crystal  space group  case  theory  remark  result
Nb3Te0.5Bi0.5  Pm-3n  random alloy  r²SCAN  -  energy of formation -0.14 eV/atom
hexagonal PrAgPb(0001) slab  P6_3mc  terminated by half a plane of Pr, with Pb beneath  r²SCAN  -  work function 2.60 eV
Ba4ZrO6  R-3c  -  r²SCAN  -  energy of formation -3.10 eV/atom
Sr2BN2F  Pnma  O on F's site  r²SCAN with HSE06 band edges  further charges may be stable  emission width at 300 K (electron capture at charge 0) 0.48 eV
orthorhombic GeAsS  Pnna  -  r²SCAN+rVV10 with HSE06 band edges  -  n type limit below conduction band 0.22 eV
tetragonal CaPt2Al2(101) slab  I4/mmm  terminated by half a plane of Ca, with Al beneath  r²SCAN  -  tensile surface stress averaged over directions 0.7 N/m
L12 TiIr3  Pm-3m  neutral Ti vacancy, Ti-rich  r²SCAN  -  unrelaxed formation energy 5.93 eV; change of net moment 0.0 μB
orthorhombic Ca2Si  -  Na substituting for Ca, site 4c at 0.02 0.25 0.18, in the growth that favours it most  r²SCAN with HSE06 band edges  -  formation energy with Fermi level in mid gap 0.52 eV